Computed values

When a Zn atom (bonded to 4 O; 2.51 Å from the defect) at interstitial H (charge +1; as a hydroxyl; nearest metals Zn at 2.3 Å, Zn at 2.4 Å, Zn at 2.5 Å, In at 2.5 Å and In at 2.7 Å) in amorphous InGaZnO4 is calculated with LAK on r2SCAN geometries (remark: such values missed their lab check; a learned potential made the glass; the sign means little, as η is near 1), the ⁶⁷Zn quadrupolar coupling constant C_Q is 15.8 MHz.